Formula & Space group & Functional & CBM effective mass [m₀] \\
\hline
AuZrPO5 & C2/c & r2SCAN+D3(BJ) & 0.73 \\
CdZn4Se2Te3 & R3m & HISS+SOC & 0.14 \\